Crystal, Symmetry, Case, Theory, Remark, Surface energy σ [J/m2]
(11-20) ordered Ta0.25Nb0.75C surface, R-3m, 7.9 Å film, DFT (r2SCAN), doubtful: it includes the strain energy of another functional's geometry, 3.36